With r²SCAN+U, we obtain for monoclinic LaY3Ti4O12 [Pm] a main component V_zz of the EFG tensor at La of -10.1 ×10²¹ V/m², a η_Q(La) of 0.16, a La quadrupolar coupling constant C_Q (absolute value) of 50.1 MHz and a maximum lanthanum nuclear quadrupole resonance (NQR) frequency of 10.7 MHz.